| Formula | Space group | System | Method | Remark | Result |
|---|---|---|---|---|---|
| isolated neutral N–Pd diatomic system | - | lowest-energy state found, separate α and β spatial orbitals | scalar-relativistic r2SCAN | - | twice the total spin projection (2S_z) at 0.5 Å 3; twice the total spin projection (2S_z) at 0.6 Å 1; twice the total spin projection (2S_z) at 0.7 Å 1; twice the total spin projection (2S_z) at 0.8 Å 1; twice the total spin projection (2S_z) at 0.9 Å 1; twice the total spin projection (2S_z) at 1 Å 1 |
| zinc-blende AlP | F-43m | As on Al's site, neutral | r2SCAN | - | d_As–P (4 nearest P) 2.51 angstrom; As–P stretching force constant for the 4 nearest P neighbors 3.6 eV/Å² |
| Si (silicon) | - | palladium interstitial (Pd_i), in the lowest-lying minimum on its diffusion path | r2SCAN | this method missed its lab check | relaxation volume in charge state 0 7.8 Å^3 |
| bare TiN(100) surface | - | reaction RuO4 → RuO3* + O* at a full inhibitor layer of pyridine (bound by pyridine → C5H4N* + ½ H2; 4.5 per nm²), less one molecule per cell,, supercell area 1.78 nm², p_gas = 10 Pa | transition-state theory on optB88-vdW//r2SCAN+rVV10 | not checked against measurements; its electronic state is in doubt; the product can fall back, so it assumes a further step that takes 1 s; with estimated vibrations | log10 of the site-normalized net reaction rate in s⁻¹ at 150 °C, with competing channels neglected -0.8; log10 of the site-normalized net reaction rate in s⁻¹ at 250 °C, with competing channels neglected -0.5; log10 of the site-normalized net reaction rate in s⁻¹ at 350 °C, with competing channels neglected -0.2 |
| N2H4 adsorbed on hydroxylated α-Al2O3(0001) with 15.3 × 10¹⁴ bridging OH per cm² | - | adsorbed as the whole molecule, 0.73 per square nanometre | r2SCAN+rVV10 | - | adsorption-induced deformation energy of the surface 0.07 eV; energy cost of distorting the adsorbate from its free geometry to its adsorbed geometry 0.02 eV; ΔE_int of the deformed adsorbate and slab -0.77 eV; change in nonlocal dispersion energy on adsorption -0.16 eV; ΔZPE_ads 0.07 eV; highest-frequency harmonic mode of the adsorbate 3546 cm⁻¹ |
| the gas-phase dissociative ionization e⁻ + GeH3(OMe) → GeH2(OMe) + H⁺ + 2 e⁻ | - | - | r2SCAN-D4//ωB97X-D3(BJ) | not checked against measurements | thermodynamic threshold energy at 0 K 16.97 eV |
| Rh-on-Rh(211) thermal ALD with the Rh(C2H4)2(acac) half-cycle followed by the SiH4 half-cycle | - | doses: 10 Pa for 2 s then 100 Pa for 10 s, with 5 s purges, acac: acetylacetonate | a mean-field microkinetic model on r2SCAN+rVV10//rev-vdW-DF2 (worse than guessing on published processes) | this model missed its lab check; every site acts as a step edge in the model; the model has no sink for the precursor's carbon, so any that stays limits growth; saturation is unsure, as dense layers rebuild the surface; the slab's lower magnetic state isn't used; no growth of Rh, with solid Si favoured; that may be false, as this functional puts deposition too far uphill | net number of Rh atoms deposited per unit area per cycle at 100 °C 0.00 atoms/nm²; net number of Rh atoms deposited per unit area per cycle at 200 °C 0.00 atoms/nm²; net number of Rh atoms deposited per unit area per cycle at 300 °C 0.00 atoms/nm²; net number of Rh atoms deposited per unit area per cycle at 400 °C 0.00 atoms/nm² |
| isolated neutral Cr–Cu diatomic system | - | lowest-energy state found, separate α and β spatial orbitals | scalar-relativistic Hartree-Fock | unlike r2SCAN's | twice the total spin projection (2S_z) at 0.5 Å 5; twice the total spin projection (2S_z) at 1.1 Å 5 |
| gas-phase ligand exchange Sc(MeCp)3 + AlH3 → ScH(MeCp)2 + AlH2(MeCp) | - | - | ωB97M-V//ωB97X-D3(BJ) | not checked against measurements | ΔHr(T = 298 K) 21.0 kJ mol⁻¹; Gibbs free energy change for the reaction at 100 °C and 1 bar -2.4 kJ mol⁻¹; Gibbs free energy change for the reaction at 200 °C and 1 bar -9.1 kJ mol⁻¹; Gibbs free energy change for the reaction at 300 °C and 1 bar -15.8 kJ mol⁻¹; Gibbs free energy change for the reaction at 400 °C and 1 bar -22.6 kJ mol⁻¹ |
| free-standing (101) slab of polar orthorhombic (Pca21) Hf0.5Zr0.5O2 with 4 cation layers | - | [001] polar axis, Hf and Zr on alternating atomic planes, coverage per 37 Å² of 1 OH⁻ (positive face) and 1 H⁺ (negative face) | one-shot HSE06 on r2SCAN+rVV10 orbitals and geometries | not checked against measurements; sensitive to the arrangement of H; the k-mesh can miss a band edge | electron affinity from the bulk CBM at the positive polar surface 1.22 eV; bulk-referenced electron affinity (negative polarization face) 1.43 eV |
| aqueous conversion of [Sc(H3SiO4)(H2O)5]²⁺ (octahedral, singlet, ligand bound by 1 O, protonated at O ×3) to [Sc(H3SiO4)(H2O)7]²⁺ (dodecahedral, singlet, ligand bound by 1 O, protonated at O ×3) | - | balanced by liquid water; ligand, in any protonation state: silicate | r2SCAN-D4/SMD//B3LYP-D4 with no outer waters | not checked against measurements | standard-state Gibbs free energy change (25 °C) 25.4 kJ mol⁻¹ |
| the gas-phase dissociative electron attachment e⁻ + SiEtCl3 → SiEtCl2⁻ + Cl | - | - | r2SCAN-D4//ωB97X-D3(BJ) | not checked against measurements | thermodynamic threshold energy at 0 K 2.70 eV |